According to HSE06 + SOC, electrons in BaAg2SiSe4 (I222) has a peak thermoelectric power factor per relaxation time at room temperature of 2.9 ×10¹⁰ W/(m K² s), a peak thermoelectric power factor per relaxation time at 600 K of 10 ×10¹⁰ W/(m K² s) and a peak thermoelectric power factor per relaxation time at 900 K of 20 ×10¹⁰ W/(m K² s).
According to r²SCAN, Ag2AlCr2S6 (C2/m) (at 300 K) has a frequency at 50% cumulative lattice thermal conductivity of 69 cm⁻¹ and a frequency at 90% cumulative lattice thermal conductivity of 160 cm⁻¹.
At the r²SCAN level, CaPdF4 (I4/mcm, #140) (calculated at 600 K) shows a median free path of the heat carriers of 11 nm, a median v_g of heat-carrying phonons of 2.6 km/s and a median lifetime of heat-carrying phonons of 3.8 ps.
At the r²SCAN + SOC level, p-type carriers in SrCa2SbN (P4/mmm, #123) (remark: The undoped crystal's own electrons and holes change the coefficient by 10 μV/K or more up to 10¹⁸ per cm³ at 600 K and up to 10¹⁹ at 900 K, and the second set's often at heavier doping and lower temperature too. Those values hang on the gap, and on giving electrons and holes the same relaxation time. r2SCAN usually makes a gap too narrow. HSE06 gives these bands a gap of 0.87 eV) shows a S at carrier concentration 1e+18 cm⁻³ and T = 300 K of 334 uV/K, a S at carrier concentration 1e+19 cm⁻³ and T = 300 K of 165 uV/K, a S at carrier concentration 1e+20 cm⁻³ and T = 300 K of 64 uV/K and a S at carrier concentration 1e+21 cm⁻³ and T = 300 K of 30 uV/K.
According to r²SCAN, SnNbO4 (Cm, #8) has a C11 of 246 GPa, a C12 of 147 GPa, a C13 of 82.2 GPa, a C22 of 290 GPa, a C23 of 83.7 GPa and a C33 of 285 GPa.
According to r²SCAN, Na3OsH7 (P42/mnm, #136) has a ν of the strongest IR band of 1515 cm⁻¹, a maximum IR mode intensity of 2838 km/mol, an IR intensity summed over all modes of 6750 km/mol and a max. polar LO freq. of 2187 cm⁻¹.
At the r²SCAN level, iridium triantimonide (IrSb3) (Im-3, #204) shows a mean ε_∞ of 19.53.
At the r²SCAN level, Bi2OS2 (Cmc21, #36) shows a mean atomic volume of 22.7 A^3/atom.